Calculated properties

Q: What does r2SCAN+D4 give for SiH$_3$Cl (space group Cmc2$_1$)?
A: The crystal density is 1.38 g/cm3 and the formation energy with respect to competing phases is -7 meV/atom.

Q: What does r²SCAN give for Cu4ThO8 (space group I4/mmm)?
A: The crystal density is 5.12 g/cm3 and the cohesive energy is 4.64 eV per atom.

Q: What does r2SCAN+rVV10 give for Li3YBr6 (space group C2)?
A: The formation energy per atom is -1.9 eV per atom.

Q: What does r²SCAN give for Zr5Sn3Ge (space group P63/mcm)?
A: The −ΔE$_{rxn}$ for H$_2$ uptake is 0.59 eV per molecule and the H$_2$ mass uptake (step 1) is 0.91 %.

Task: estimate the r²SCAN result for ThHfN$_3$ (space group Pbam).
Answer: formation energy per atom -1.7 eV per atom

Task: estimate the r2SCAN+D4 result for PNH3Cl3 (space group P1) (no spin).
Answer: formation energy per atom -0.6 eV per atom

Q: What does r²SCAN give for LaGd$_2$Au$_2$ (space group Pbam)?
A: The crystal density is 10.40 g/cm3, the formation energy with respect to competing phases is 46 meV/atom, the cohesive energy is 4.45 eV per atom and the DOS at E$_F$ is 0.90 per eV per atom.

Task: estimate the r²SCAN result for Li$_3$AlN$_2$ (space group I$\bar{4}$2d).
Answer: total magnetic moment per atom 0.0 μ_B/atom

Task: estimate the r2SCAN+rVV10 result for PdIBr (space group Pc).
Answer: crystal density 6.02 g/cm3, formation energy with respect to competing phases 31 meV/atom and cohesive energy 2.77 eV per atom

Q: What does r²SCAN give for Gd$_2$ZnSi$_2$H (space group P4/mbm)?
A: The mean atomic volume is 17 Å³/atom.

Task: estimate the r2SCAN+rVV10 result for Rb5KS3 (space group Pnma).
Answer: mean atomic volume 33 Å³/atom

Task: estimate the r²SCAN result for Sr3N2Te (space group P21/m).
Answer: crystal density 4.57 g/cm3, formation energy with respect to competing phases 131 meV/atom, cohesive energy 3.91 eV per atom and DOS at E$_F$ 0.23 per eV per atom